{"compound": "TiN on In2AsP(001)", "method": "r2SCAN with HSE06 band edges", "remark": "this method failed a lab check: a barrier's change between two contacts on one III–V crystal; this method failed a lab check: a barrier's change between two nitrides or other such compounds on Si or Ge", "n-type barrier height [eV]": -0.0900, "p-type barrier height [eV]": 0.841}
{"compound": "cubic BaZrO3(100) covered by tetragonal Ni3P(110)", "method": "r2SCAN+rVV10 with HSE06 band edges", "remark": "this method failed a lab check: a barrier's change between two metals on one substrate", "n-type barrier height [eV]": 1.46, "p-type barrier height [eV]": 3.22}
{"compound": "Ga2O3(010) (β-gallia type)/Ir(001) interface", "experiment": "Ir on Ga2O3 (β): Schottky barrier for electrons = 1.29 eV (n-type, e-beam evaporated contact, ideality factor 1.45, I-V)", "method": "r2SCAN+rVV10 with HSE06 band edges", "n-type barrier height [eV]": 1.05}
{"compound": "La-ended X1 oxyorthosilicate-structured La2SiO5(010)/Cd(0001) interface", "method": "r2SCAN+rVV10 with HSE06 band edges", "n-type barrier height [eV]": 2.41}
{"compound": "monoclinic MgWO4(010) covered by hexagonal Ti(10-10)", "method": "r2SCAN+rVV10 with HSE06 band edges", "remark": "this method failed a lab check: a barrier's change between two metals on one substrate", "n-type barrier height [eV]": 0.355, "p-type barrier height [eV]": 4.46}
{"compound": "amorphous Al1O1.09N0.27 on 4H-SiC", "method": "r2SCAN with hybrid band edges", "remark": "a learned potential made the glass; this method failed a lab check: barrier for electrons", "conduction-band offset ΔEc (Al1O1.09N0.27 minus 4H-SiC) [eV]": 0.605}
{"compound": "tetragonal ThOS(001) covered by hexagonal Ti(10-11)", "method": "r2SCAN+rVV10 with HSE06 band edges", "remark": "this method failed a lab check: a barrier's change between two metals on one substrate", "n-type barrier height [eV]": -0.373, "p-type barrier height [eV]": 2.22}
{"compound": "monoclinic HfO2(10-1) covered by cubic NiAl(110)", "method": "r2SCAN+rVV10 with HSE06 band edges", "remark": "this method failed a lab check: a barrier's change between two metals on one substrate", "n-type barrier height [eV]": 1.80, "p-type barrier height [eV]": 3.86}
{"compound": "antifluorite Be2C(111) covered by hexagonal Ti(10-11)", "method": "r2SCAN+rVV10 with HSE06 band edges", "remark": "this method failed a lab check: a barrier's change between two metals on one substrate", "n-type barrier height [eV]": 1.16, "p-type barrier height [eV]": 0.752}
{"compound": "cubic NaCl(100) covered by fcc Al(100)", "method": "r2SCAN+rVV10 with HSE06 band edges", "remark": "this method failed a lab check: a barrier's change between two metals on one substrate", "n-type barrier height [eV]": 2.70, "p-type barrier height [eV]": 3.98}
{"compound": "rhombohedral Ga2O3(0001) covered by delafossite PtCoO2(0001)", "method": "r2SCAN+rVV10 with HSE06 band edges", "remark": "this method failed a lab check: a barrier's change between two metals on one substrate", "n-type barrier height [eV]": 0.133, "p-type barrier height [eV]": 4.50}
{"compound": "rhombohedral Ba3Nb2O8(0001) covered by fcc Ag(111), lattice match 2", "method": "r2SCAN+rVV10 with HSE06 band edges", "remark": "this method failed a lab check: a barrier's change between two metals on one substrate", "n-type barrier height [eV]": 2.95, "p-type barrier height [eV]": 3.24}